Task: estimate the r2SCAN+rVV10 shifted to the HSE06 gap result for CuO2F3 (P2/m, no. 10).
Answer: linear absorption coefficient (direct transitions, 589 nm) 0.00 per μm

Q: What does r2SCAN shifted to the HSE06 gap give for RuCuBi2O6 (P21/c, no. 14)?
A: The linear absorption coefficient (direct transitions, 589 nm) is 25 per μm.

Q: What does r2SCAN+rVV10 shifted to the HSE06 gap give for As4Se2S3 (C2/c, no. 15)?
A: The linear absorption coefficient (direct transitions, 589 nm) is 5.8 per μm.

Task: estimate the r2SCAN+U shifted to the HSE06 gap result for V2LaCaO6 (Pm, no. 6).
Answer: linear absorption coefficient (direct transitions, 589 nm) 44 per μm